DFT results

When the CH2CNC/Co(0001) adsorption system is calculated with rev-vdW-DF2, the nearest-neighbour C_ads–Co_surf distance is 1.86 Å, the nearest-neighbour N_ads–Co_surf distance is 2.10 Å, the longest intra-adsorbate C-N bond length is 1.41 Å, the intramolecular C–C bond length of the adsorbed species is 1.43 Å and the longest intra-adsorbate C-H bond length is 1.10 Å.